First-principles data

compound  symmetry  case  functional  result
Ni2InSn  Fm-3m  (110) surface, 6.7 Å film  vdW-DF-C09  electronic density of states near the Fermi level (within about 0.2 eV) 0.587 states/eV per atom
Au$_{5}$Sb  R32  neutral antisite antimony on the gold sublattice (next to 9 Au and 3 Sb), 24-atom supercell  PBEsol  mean outward relaxation of the nearest neighbours around the defect 0.061 angstrom; largest displacement of a host atom 0.311 angstrom
cobalt aluminide (CoAl)  R$\bar{3}$m  (11$\bar{2}$0) surface, film thickness 4.1 Å  PBEsol  electronic density of states near the Fermi level (within about 0.2 eV) 1.303 states/eV per atom; spin polarization near E$_{F}$ -39.69 %; largest on-site spin moment 1.238 μ_B
WHfN$_{2}$  P$\bar{6}$m2  -  PBE  heat of formation -0.89 eV atom⁻¹